Calculated properties

Task: estimate the r²SCAN ΔSCF on r²SCAN+rVV10 geometries result for an S atom (in a molecule with no bond to the surface; bonded to H and C; accepting an H bond from O, donating an H bond to O) of intact adsorbed HexSH on hydroxylated α-Al2O3(0001) surface with 15.3 bridging OH groups per nm² (0.73 nm⁻² coverage) (remark: its lab check passed, but had no case like this).
Answer: S 2p3/2 core ionization energy (relative to the vacuum level of the surface with no adsorbate, calibrated using one experimental peak) 167.57 eV

Task: estimate the HSE06 ΔSCF on r²SCAN+rVV10 geometries result for an S atom (in a molecule with no bond to the surface; bonded to 2 C; accepting an H bond from O) of intact adsorbed Et2S on α-cristobalite SiO2(101) with 4.9 Q³ silanols/nm² (0.61 nm⁻² coverage) (remark: its lab check passed, but had no case like this).
Answer: S 2p3/2 core ionization energy (relative to the vacuum level of the surface with no adsorbate, calibrated using one experimental peak) 168.55 eV